r2SCAN meta-GGA gives GaHfHO3 [Pbca] a formation energy of -2.45 eV/atom.

r2SCAN+rVV10 predicts that CuCF6 [P21] has a volume of 11.8 Å³/atom.